Calculated properties

formula	symmetry	functional	remark	photon energy at α = 1 × 10⁴ cm⁻¹ [eV]
Y₃Zr₉Pt₉Au₃Sb₁₆	R3	r2SCAN with independent particles and HSE06's gap, where absorption reaches 1 per μm	by direct transitions alone, 0.26 eV above the indirect gap	1.25